Calculations on Mg$_{2}$SbPO$_{6}$ (Cmcm) with BEEF-vdW (remark: doubtful: it includes the strain energy of another functional's geometry) yield a formation energy of -2.39 eV per atom.

Calculations on Sc3S (R-3c) with mBEEF (remark: doubtful: it includes the strain energy of another functional's geometry) yield a formation energy of -0.90 eV per atom.

Calculations on Ru$_{3}$CoW (Cm) with RPA@r2SCAN yield a formation energy of 0.09 eV per atom.

Calculations on ordered Sn$_{0.25}$Ge$_{0.75}$Te (Pmmm) with PET-MAD-S 1.6 (machine-learned potential) yield a formation energy of -0.07 eV per atom.